| Compound | Symmetry | Theory | Mean Bader basin volume V_Bader of K [Å3] | Mean Bader basin volume V_Bader of V [Å3] | Mean Bader basin volume V_Bader of Te [Å3] | Mean Bader basin volume V_Bader of O [Å3] |
|---|---|---|---|---|---|---|
| KV2TeO8 | C2/m, no. 12 | r2SCAN | 20.7 | 7.9 | 9.9 | 17.4 |